DFT results

We ran HSE06 on AlSbO₃ in R3m and found that its theoretical energy gap is 4.2 eV.
When Zr₁₈H in R3̄m is calculated with r2SCAN, the atomic volume is 22 Å3/atom.
When FePt₈ in I4/mmm is calculated with r2SCAN, the ΔH_f is -0.2 eV/atom.
We ran HSE06 on ZnMnO₃ in R3̄ and found that its ΔH_f is -1.6 eV/atom.
When Y₃Ni₂Ga₉(010) surface in Immm (nonmagnetic calculation) is calculated with r2SCAN, the surface energy γ is 1.3 J m-2.
We ran r2SCAN on CuAsTe in Pnma and found that its ΔH_f is -0.1 eV/atom.
We ran r²SCAN+rVV10 on Sm2O2Te in I4/mmm and found that its bulk elastic modulus is 86 GPa.
We ran r2SCAN on the (301) surface of LuCuO3 in Pnma (remark: may be polar) and found that its surface energy γ is 1.4 J m-2.
We ran r²SCAN+rVV10 on NaAg₄F₅ in I4/m and found that its magnetization M is 0.0 μ_B/atom.
We ran r²SCAN+rVV10 on TiHSe in P-6m2 and found that its ΔH_f is -0.8 eV/atom.
When Zr₃Te₂ in I4/mmm is calculated with r2SCAN, the D_calc is 6.61 g/cc, the E_hull (compound itself excluded from the hull) is 29 meV/atom, the atomisation energy per atom is 5.17 eV/atom and the N(E_F) is 0.37 per eV per atom.
We ran DD-r²SCANH with spin-orbit coupling on Ba2MgAsP in Cmc21 and found that its theoretical energy gap is 1.9 eV.
We ran r2SCAN on FeSn₄ in P4/mmm (nonmagnetic calculation) and found that its ΔH_f is 0.2 eV/atom.
When YIn₇Al₂₄P₃₂ in P4̄3m is calculated with r²SCANh, the magnetization M is 0.0 μ_B/atom.
We ran G0W0 with spin-orbit coupling on BaPb₃O₄ in P6̄2c and found that its theoretical energy gap is 3.2 eV.
We ran evGW0 on Si₂Se in Cmcm and found that its theoretical energy gap is 1.1 eV.